DFT results

alpha-tin monoxide; LDA; ΔEf -1.51 eV per atom [experiment: formation enthalpy -285.8 kJ/mol (romarchite)]
Ca6ZrO8 (space group Fm-3m); PBEsol; ΔEf -3.18 eV per atom